Computed values

- NbMoPt₂ (#25): MACE-MPA-0 (machine-learned potential) atomic volume 16 Å3/atom